Calculated properties

Task: estimate the r2SCAN result for orthorhombic HfTa5Nb6 in Immm, No. 71.
Answer: calculated energy gap 0.00 eV

Task: estimate the r2SCAN result for tetragonal Ca5Rh2Hg in I4/mcm, No. 140.
Answer: compression modulus 37 GPa

Q: What does DD-r2SCANH with spin-orbit coupling give for monoclinic Tl2TeS4 in P21/c, No. 14?
A: The bandgap difference (lowest direct − fundamental, DD-r2SCANH) is 0.00 eV.

Task: estimate the r2SCAN result for orthorhombic BaUO4 in Pbcm, No. 57 (remark: without LO-TO splitting).
Answer: maximum zone-center phonon frequency (no LO-TO splitting) 755 cm^-1